Calculated properties

r2SCAN+rVV10 gives one Al atom on free-standing pristine monolayer 1T-HfS2 (remark: this method missed its lab check; may not be converged) a transition-state energy relative to the isolated atom, for passage through the sheet of 1.11 eV and a formation energy of the pass-through transition state, referenced to bulk Al of 4.84 eV. r2SCAN + a Boltzmann size-effect model gives Ti2Rh (I4/mmm) ((111) top surface, current in that plane and perpendicular to [1-10], single crystal with fully diffuse surfaces) (remark: not checked against measurements; its bulk resistivity comes from a calculation that missed its lab check) a thin-film resistivity at 295 K and 5 nm thickness of 35.8 μΩ cm, a thin-film resistivity at 295 K and 10 nm thickness of 26.2 μΩ cm and a thin-film resistivity at 295 K and 20 nm thickness of 20.8 μΩ cm. r2SCAN+rVV10 gives a free-standing (111) film of 2 cation layers cut from polar orthorhombic (Pca21) Hf0.5Zr0.5O2 (polar axis c, Hf and Zr in alternate planes, with 1 × (F⁻ added on the positive face and O replaced by F on the negative face) per 45 Å² cell) (remark: not checked against measurements) an avg. cation Bader charge, cation layer no. 1 from positive polar face of 2.66 e and an avg. cation Bader charge, cation layer no. 2 from positive polar face of 2.65 e. PBEsol gives wurtzite GaN with B on 4.17% of the cation sites ((0001) film at +1% biaxial strain, one quasi-random Ga46B2N48 cell, single domain) (remark: not checked against measurements) an e33 of 0.83 C m⁻², an e31 of -0.32 C m⁻², an e15 of -0.22 C m⁻² and a piezoelectric modulus e31,f of a laterally clamped film of -0.52 C m⁻². RPBE//rev-vdW-DF2 predicts that the reaction Co(CO)2* → Co(CO)* + CO* on Co/Si-terminated CoSi(100) precovered with 8.5 SiCl per nm² (1.17 nm² cell) (remark: the layer rearranges into a higher form than its reference, and a lower one may exist; the search may have missed a lower arrangement of the layer; only an estimate, as no saddle converged) has an energy barrier for the surface reaction from the adsorbed initial state of 0.07 eV and an activation barrier for the back reaction starting from separately adsorbed products of 1.13 eV. ωB97M-V//ωB97X-D3(BJ) gives the gas-phase dissociation ScEtCl2⁻ (rearranged) → ScCl2⁻ + C2H5 (remark: not checked against measurements) a reaction energy for dissociation at 0 K of 2.49 eV. detailed balance with unit sticking on RPBE//rev-vdW-DF2 predicts that adsorbed SiHI3 on Si-terminated Mo3Si(110) (remark: the same calculation in rev-vdW-DF2 missed its lab check on binding energies) has a log10 of the desorption rate constant in s⁻¹ at 200 °C of 10.4, a log10 of the desorption rate constant in s⁻¹ at 300 °C of 11.5 and a log10 of the desorption rate constant in s⁻¹ at 400 °C of 12.3. r2SCAN+rVV10 predicts that cluster of 4 Pd atoms on Mo(110) (lowest-energy isomer identified, without surface reaction) (remark: this method missed its lab check) has an average adatom–adatom binding energy per atom of the cluster, isolated-adatom reference (positive = attractive) of 0.12 eV, a detachment energy of one atom to an isolated adatom of 0.19 eV, an E_bind per atom, free-atom reference (positive = stable) of 4.93 eV and a dissociation energy into adsorbed 2-atom and 2-atom clusters of 0.27 eV. scalar-relativistic ωB97M-V predicts that the beryllium–lutetium neutral-atom pair in isolation (lowest-lying state found, measured from the free-atom dissociation limit) (remark: not checked against measurements) has an interaction energy at a separation of 0.45 Å of 627.0 eV, an interaction energy at a separation of 0.5 Å of 457.0 eV, an interaction energy at a separation of 0.6 Å of 258.5 eV, an interaction energy at a separation of 0.7 Å of 156.2 eV, an interaction energy at a separation of 0.8 Å of 97.42 eV and an interaction energy at a separation of 0.9 Å of 61.52 eV. optB88-vdW//r2SCAN+rVV10 gives the reaction Mo(CO)6 → Mo(CO)6* (between the inhibitors) at a full inhibitor layer of 2,2,6,6-tetramethyl-3,5-heptanedione (enol) (bound by Hthd → C11H19O2* + ½ H2; 1.3 per nm²) on clean (110) surface of tungsten (1.48 nm² surface unit cell) (remark: not checked against measurements; its electronic state is in doubt; the top may be a constrained point on the way into the layer) an Ea from the adsorbed state of 1.39 eV. r2SCAN+rVV10 gives an O atom (in C7H5O2Ru; bonded to C, and to Ru of the surface; one of 2 alike) of reacted RuCpEt(CO)2 (split into C7H5O2Ru (on Ru) and C2H5 (on Ru)) on Ru(0001)-p(2×2)-O (θ = 1/4, hcp sites) (coverage = 0.99/nm2) (remark: other products may be lower) a length of the O–C bond of 1.24 angstrom, an O–Ru bond length to the surface of 2.15 angstrom and a height relative to the topmost heavy atom of the surface before adsorption of 0.9 angstrom. r2SCAN-D4//PBE0-D3(BJ) predicts that the gas-phase reaction [La(tBu)3]2 → 2 La(tBu)3 (remark: not checked against measurements) has a ΔH_298K of dissociation of 155.2 kJ/mol. HSE06 on r2SCAN+rVV10 geometries gives a 4-layer stack of InSe in AbbA CaaC AccA CbbC stacking (atomic planes listed from the bottom, A/B/C for anions and a/b/c for cations) (remark: not checked against measurements) an E_VBM relative to the top-surface vacuum level, at k = Γ + 0.11(K − Γ) of -5.936 eV, a share of the VBM partial charge density in layer 1 from the bottom of 15 %, a share of the VBM partial charge density in layer 2 from the bottom of 35 %, a share of the VBM partial charge density in layer 3 from the bottom of 35 %, a share of the VBM partial charge density in layer 4 from the bottom of 15 % and a conduction band minimum at Γ relative to the top vacuum level of -4.416 eV. RPBE//r2SCAN+rVV10 predicts that the reaction SnCl2(g) → SnCl2* (addition to dangling bonds; the Sn atom bridges the two sites) at two bonded surface atoms (bare Si and bare Si) on Si(110) with H termination away from the reaction site (surface cell area 1.25 nm²) (remark: r2SCAN+rVV10 missed its lab check on barriers; a barrierless path may exist; a lower path may exist) has an activation barrier from the adsorbed state of 0.14 eV, a ΔE‡ measured from the infinitely separated reactants of -0.17 eV and a backward reaction barrier of 0.22 eV. PBEsol (partly with r2SCAN force constants) + T-matrix and Boltzmann transport predicts that H on C's site in 3C-SiC (F-43m) (charge +1, H relaxed off the site, like an interstitial beside a vacancy, no free-carrier scattering, 1e20 defects/cm³) (remark: the same calculation in r2SCAN missed its lab check on dopants that give free carriers; the defect's scattering is probably a little low; may not be converged in the phonon mesh; from a small supercell, whose images affect the defect strongly) has a κL (300 K, defect IFC perturbation only) of 163 W m-1 K-1. HSE06 predicts that CsCl-type InPd (r²SCAN geometry) has a resistivity–mean free path product, constant-λ approximation of 9.10 ×10⁻¹⁶ Ω m². PBEsol ΔSCF on r2SCAN+rVV10 geometries predicts that a surface C atom (bonded to 3 H, and to C of the adsorbate; 0.3 Å below the adsorbate-free surface's top heavy atom) beside reacted benzaldehyde (turned into C8H9O (with CH3 from the slab, on Si)) on α-cristobalite SiO2(101) slab terminated by 2.4 Me3SiO and 2.4 OH groups per nm² of surface (coverage = 0.61/nm2) (remark: its lab check passed, but had no case like this; one of several forms of this termination; other products may be lower) has an EB(C 1s) (adsorbate-free surface E_vac = 0, calibrated to one experimental line) of 289.41 eV. r2SCAN gives an O atom (bonded to 2 In, 1 Ga and 1 Zn at 2.02 to 2.12 Å) in amorphous In-Ga-Zn oxide (In:Ga:Zn = 2:1:2) (defect-free, quenched sample 2) (remark: such values missed their lab check; a learned potential made the glass) a C_Q(¹⁷O) of -1.32 MHz and a quadrupolar asymmetry parameter ηQ of 0.57. r2SCAN gives Hf0.5Zr0.5O2:Co (3.12 cat%) in the monoclinic P21/c phase with compensating V_O on 1.56% of sites (stress-free, Zr16Hf15CoO63 SQS supercell, one configuration) (remark: not checked against measurements) an ε∞ (mean) of 4.69. LDA on rescaled PBEsol geometries predicts that the loosely packed step along the [11-2] direction on the (111) facet of nickel silicide (NiSi2) (C1 (fluorite) structure, non-reconstructed stepped (132) surface, whole Si-Ni-Si sandwich outermost, one-layer steps between 7.6 Å terraces, energetically second most favourable edge in PBEsol halfway between the chemical potential limits, edge coordination down to 5 at Si, surplus of 1 Si per step period over crystal and terraces) (remark: such dipoles came out smaller than the few measured ones) has a step dipole moment per repeat unit (positive when it reduces the work function) of -0.287 D. PBE0-D3(BJ) on r2SCAN+rVV10 geometries gives one NO molecule in hydrogenated amorphous carbon (a-C:H, 36 at.% H, C96H54 cell) (deepest energy well in a single cell, centered 2.84 Å from the closest atom of the undisturbed matrix, with a closest contact of 2.58 Å between N and H) (remark: not checked against measurements; the glass is a bond-switching model; the search can miss sites where the gas takes an electron or reacts) an insertion energy (from the gas phase, negative when bound) of -0.31 eV. r2SCAN predicts that Mg3In intermetallic (P6_3/mmc) has a lattice parameter along the a axis of 6.301 angstrom and a lattice constant c of 5.162 angstrom. ωB97M-V//ωB97X-D3(BJ) predicts that the gas-phase dissociation MoCl4(PMe3)⁻ → MoCl3(PMe3)⁻ + Cl (remark: not checked against measurements) has a reaction energy for dissociation at 0 K of 3.87 eV. r2SCAN gives RhZn13 intermetallic (C2/m) (DFT structure at the r2SCAN level, a axis longest and c shortest) a Fermi velocity averaged over the Fermi surface of 10.3 ×10⁵ m/s. r2SCAN with spin–orbit coupling + Boltzmann transport with a constant mean free path predicts that lutetium carbide (Lu4C7) (P2_1/c) (after r2SCAN structural relaxation, unit cell with a < c < b) (remark: the same calculation in r2SCAN missed its lab check; its Fermi surface is small, so slight doping could change this greatly; it has a gap, or nearly one, in some functional, so may be no metal; the mean Hall coefficient's sign depends on the scattering that is assumed; so anisotropic that a polycrystal's value can lie far from the mean) has a 295 K ordinary Hall coeff. (low field, avg. over directions, − for electrons, + for holes) of 16.8 ×10⁻¹⁰ m³/C. B3LYP-D4/C-PCM predicts that the transition state in the aqueous oxidation of the Ge-Ge bond of GeH2(GeH3)-GeH3 (a cluster model of germanium) by H2O2 with HCl (3 further explicit waters, etchant at 1 mol/L, its parts already together, one-step oxidation; at this point: 2 Ge-O bonds form, Ge-Ge breaks, O-O breaks and H transfer) has a Ge–Ge distance to the leaving group of 2.577 angstrom, an imaginary frequency magnitude of 588 cm-1, a bond-forming Ge–O distance of 2.623 angstrom and a ∠(incoming group···central atom–leaving group) of 55 °. a collision-limit estimate on r2SCAN-D4//PBE0-D3(BJ) predicts that the gas-phase reaction CHI3 → CI3 + H (remark: not checked against measurements) has a log10(k∞,max/s⁻¹) at 200 °C of -22.7, a log10(k∞,max/s⁻¹) at 300 °C of -15.8 and a log10(k∞,max/s⁻¹) at 400 °C of -10.9. r2SCAN gives a Ga atom (bonded to 5 O; 3.78 Å from the defect) at interstitial H (charge +1; as a hydroxyl; nearest metals Ga at 2.4 Å, In at 2.6 Å, Zn at 2.8 Å, Ga at 3.2 Å and Zn at 3.3 Å) in low-density a-InGaZnO4 model with ρ = 4.75 g·cm⁻³ (remark: not checked against measurements; a learned potential made the glass; without the cell's charged background, about 0.2 eV higher per unit of positive charge; with the core hole its sign may differ) an initial-state chemical shift of the Ga 1s binding energy from its mean in the defect-free film of -0.34 eV and an initial-state Ga 1s core-level binding energy shift relative to the same atom in the defect-free structure of 0.12 eV. HSE06 (partly with r2SCAN force constants) + T-matrix and Boltzmann transport gives Nb at the In position in bixbyite In2O3 (Ia-3) (In(C2) site, q = +2, without phonon-carrier scattering, n_def = 1e20 cm⁻³) (remark: the same calculation in r2SCAN missed its lab check on dopants that give free carriers; the defect's scattering is probably a little low) an average defect scattering rate of 0.5 THz phonons from the force-constant difference alone of 0.021 ns⁻¹, an average defect scattering rate of 1 THz phonons from the force-constant difference alone of 0.34 ns⁻¹, an average defect scattering rate of 1.5 THz phonons from the force-constant difference alone of 1.8 ns⁻¹, an average defect scattering rate of 2 THz phonons from the force-constant difference alone of 6.3 ns⁻¹, an average defect scattering rate of 3 THz phonons from the force-constant difference alone of 52 ns⁻¹ and an average defect scattering rate of 4 THz phonons from the force-constant difference alone of 62 ns⁻¹. ωB97M-V/C-PCM//B3LYP-D4 predicts that the wet-etch step in which aqueous OH⁻ breaks the Ge-Si bond of Ge(OSiH3)3-SiH3 (cluster model for SiGe with native oxide on top) (explicit solvation by 3 further H2O, 1 mol dm⁻³ etchant, by an associative mechanism) (remark: this method missed its lab check; ωB97M-V's barriers for Ge and SiGe are far above those from measured etch rates) has a largest free energy barrier at 25 °C measured from the reactants or any preceding minimum of 101.6 kJ/mol and a log10 of the per-bond transition state theory rate in s⁻¹ at 25 °C in 1 M etchant of -5.0. rev-vdW-DF2 predicts that one Sb atom on free-standing pristine monolayer 1H-NbS2 (where it lands) has a Bader charge on the Sb atom of 1.00 e, a Hirshfeld spin moment of Sb of 0.00 Bohr magnetons, a net spin magnetization of 0 Bohr magnetons, a nearest-neighbor Sb–S distance of 2.52 angstrom and a nearest-neighbor Sb–Nb distance of 2.98 angstrom. LAK on r2SCAN geometries predicts that an O atom (bonded to 2 In and 2 Ga; to 1 In and 2 Ga without the defect; 3.87 Å from the defect) at interstitial H (charge +1; as a hydroxyl; nearest metals Zn at 2.4 Å, In at 2.6 Å, In at 2.7 Å, Zn at 2.8 Å and Ga at 2.9 Å) in amorphous In-Ga-Zn oxide (In:Ga:Zn = 2:2:1) (remark: such values missed their lab check; a learned potential made the glass) has a C_Q(¹⁷O) of -4.13 MHz.